First-principles data

one N2 molecule on free-standing monolayer h-BN with a triangular nine-atom hole (six B and three N) whose 9 rim atoms each carry one H, at the transition state for passing through / r2SCAN+rVV10 (remark: a lower path may be missing) / harmonic wavenumber of the guest with the sheet held still (highest mode): 2450 cm-1 / harmonic wavenumber of the guest with the sheet held still (2nd highest mode): 124 cm-1
system of one NH<sub>3</sub> molecule and an unsupported graphene layer with a naphthalene-like C10 unit cut out and each of the 8 rim atoms functionalized with one H, at the transition state for passing through / r2SCAN+rVV10 (remark: within the noise) / harmonic wavenumber of the guest with the sheet held still (11th highest mode): 91 cm-1